Simulation summary

* monoclinic HfO2 (P21/c), Ta on Hf's site next to interstitial N, charge -3, spin 1/2, about C1 symmetry, nucleus: Hf with 7 O at 2.04 to 2.24 Å, 3.48 Å from the atom with the most spin: HSE (remark: hardly checked against measurements for such a metal; the isotropic part lacks core polarization) principal ¹⁷⁷Hf hyperfine value (smallest in size) 9.46 MHz, principal ¹⁷⁷Hf hyperfine value (middle in size) 10.3 MHz, principal ¹⁷⁷Hf hyperfine value (largest in size) 10.3 MHz
* HfZrO4 (Pc), complex formed by a substitutional F impurity at the O site and a substitutional N impurity at the O site, polar orthorhombic phase, Hf and Zr in alternate (001) planes, charge -1, spin 1/2, on the O site with 1 Hf and 2 Zr at a mean 2.11 Å and the O site with 2 Hf and 2 Zr at a mean 2.19 Å, about C1 symmetry, nucleus: Hf with 7 O at 2.05 to 2.26 Å, 3.24 Å from the atom with the most spin: HSE (remark: hardly checked against measurements for such a metal; the isotropic part lacks core polarization) principal ¹⁷⁷Hf hyperfine value (smallest in size) -2.61 MHz, principal ¹⁷⁷Hf hyperfine value (middle in size) -9.78 MHz, principal ¹⁷⁷Hf hyperfine value (largest in size) -11.8 MHz